DFT results

r2SCAN with semicore states gives a Zn atom (bonded to 4 O at 1.89 to 2.07 Å) in a-InGaZnO4 model prepared by cooling at 270 K/ps (defect-free, quenched sample 2) (remark: such values missed their lab check; a learned potential made the glass) a quadrupole coupling C_Q of ⁶⁷Zn of 29.5 MHz. HSE06 gives a B substitutional on F (B_F) in α-aluminum fluoride (R-3c) (remark: this charge state isn't settled) a distance from the B atom to its nearest neighbour, F (charge 0) of 1.59 Å, a displacement of the B atom from the lattice site (charge 0) of 0.73 Å, a distance from the B atom to its nearest neighbour, Al (charge -1) of 2.01 Å, a displacement of the B atom from the lattice site (charge -1) of 0.49 Å, a distance from the B atom to its nearest neighbour, Al (charge -2) of 2.01 Å and a displacement of the B atom from the lattice site (charge -2) of 0.72 Å. PBEsol predicts that ruthenium (P6_3/mmc) (in tension along [10-11], other stresses relaxed) has a true tensile stress (at 1% tensile strain) of 5.09 GPa, a true tensile stress (at 2.5% tensile strain) of 12.2 GPa, a true tensile stress (at 5% tensile strain) of 21.9 GPa, a true tensile stress (at 7.5% tensile strain) of 28.5 GPa, a true tensile stress (at 8.8% tensile strain) of 30.1 GPa and a true tensile stress (at 10% tensile strain) of 30.7 GPa. r2SCAN + harmonic transition-state theory gives a dangling bond on an N atom bonded to two Si and one Al, near Si3N4/polar-Al0.25Ga0.75N interfaces (1.2 Å into the amorphous Si3N4 from interface 1, the metal face, (0001), of Al0.25Ga0.75N against Si3N4, total charge 0, reaction: N• + H2 → N-H + H) (remark: one path at one site in one model; the released atom ends up bonded, not free; an end point may not be fully relaxed; only H's modes are counted, with one too many at the saddle; no tunnelling; not checked against measurements) a kinetic isotope effect on the reverse rate, hydrogen over deuterium (at 125 °C) of 1.7 and a kinetic isotope effect on the reverse rate, hydrogen over deuterium (at 400 °C) of 1.2. r2SCAN+rVV10 gives Hf0.5Zr0.5O2:Ce (6.25 cat%) in the monoclinic P21/c phase (clamped to the polar phase's (111) plane at 0% biaxial strain, in its own lowest orientation, one quasi-random Hf15Zr15Ce2O64 cell) (remark: the monoclinic phase is strongly distorted) an effective coordination number of O of 3.2 and a mean bond length of O of 2.132 Å. RPBE//rev-vdW-DF2 predicts that C5 Ti8 (R-3m) (remark: not checked against measurements) has a harmonic free energy of formation at 200 °C of -0.718 eV/atom, a harmonic free energy of formation at 300 °C of -0.714 eV/atom and a harmonic free energy of formation at 400 °C of -0.709 eV/atom. r²SCAN gives tungsten disilicide (I4/mmm) (C11b structure, in compression along [001], other stresses relaxed) (remark: past the first instability in r2SCAN) a volume change (at 18% compressive strain) of -8.4 %, a volume change (at 20% compressive strain) of -9.0 %, a volume change (at 22% compressive strain) of -10.1 %, a volume change (at 24% compressive strain) of -11.4 %, a volume change (at 26% compressive strain) of -12.2 % and a volume change (at 28% compressive strain) of -13.0 %. HSE06 ΔSCF on r2SCAN+rVV10 geometries predicts that a C atom (in a molecule with no bond to the surface; bonded to 2 H and 2 C; one of 2 alike) of intact adsorbed BuNH2 on α-cristobalite SiO2(101) slab with single (Q3) silanols at a coverage of 4.9 nm⁻² (coverage 0.61 per nm²) (remark: its lab check passed, but had no case like this) has a core-level C 1s binding energy (from the vacuum level of the adsorbate-free surface, calibrated to one measured line) of 290.24 eV. r2SCAN+rVV10//rev-vdW-DF2 gives NH adsorbed on Ru/Si-terminated CsCl-type RuSi(110) (0.97 nm² cell) (remark: not checked against measurements) a mean formation energy per adsorbate (1.0 per nm², against NH3(g) and H2(g)) of -0.11 eV and a mean formation energy per adsorbate (4.1 per nm², against NH3(g) and H2(g)) of -0.24 eV. r²SCAN gives wurtzite ZnO with Li on 16.7% of the cation sites and Y on 16.7% of the cation sites (stress-free, one quasi-random Zn32Li8Y8O48 cell) (remark: not checked against measurements) a lattice constant a of 3.342 Å and a lattice constant c of 5.087 Å. LDA predicts that w-Al0.67Sc0.33N:Lu with Lu at 16.7% of cation sites (stress-free, one quasi-random Al24Sc16Lu8N48 cell, single domain) (remark: not checked against measurements) has an elastic constant C11 of 274 GPa, an elastic constant C12 of 169 GPa, an elastic constant C13 of 142 GPa, an elastic constant C33 of 135 GPa and an elastic constant C44 of 110 GPa. transition-state theory on rev-vdW-DF2//r2SCAN+rVV10 gives the reaction Hf(NMe2)4 → C8H23HfN4* + H* (by C-H scission; Hf(NMe2)4 = tetrakis(dimethylamido)hafnium) at a full inhibitor layer of p-toluidine (bound by toluidine → C7H8N* + ½ H2; 2.0 per nm²), less one molecule per cell, on clean (110) surface of tungsten (1.48 nm² cell, gas at 10 Pa) (remark: not checked against measurements; with estimated vibrations) a Arrhenius activation energy of the reaction from the adsorbed state (250 °C) of 0.33 eV, a log10 of the rate constant of the reaction from the adsorbed state in s⁻¹ (250 °C) of 9.9, a log10 of the reverse rate constant in s⁻¹ (250 °C) of -0.3 and a log10 of the reaction probability per collision (250 °C) of -5.9.